ZnAuTi4C2 (space group No. 187), Si_{C} defect, on 1 of 8 sublattice sites / BEEF-vdW / N(E) within ~0.4 eV of E_F 0.754 states/eV per atom